Computed values

HgZr$_2$Mg$_2$ [I4/mmm] / PET-OMat-S (machine-learned potential) / V/N 22.1 Å3/atom
Al$_5$In$_2$As$_6$Sb [R3m], -0.75% (0001) biaxial strain / WC / calculated E$_{gap}$ 0.00 eV